Neutral carbon on the silicon site (3-fold site) in Si2CGe (#156) (36-atom cell, from the pure elements) was studied in r2SCAN+D3(BJ) (remark: doubtful: it includes the strain energy of another functional's geometry), where its E_f equals 5.0 eV. Within rVV10, neutral tungsten on the tellurium site in WSeTe (#186) (24-atom cell, from the pure elements) is found to have an E_f of 4.4 eV.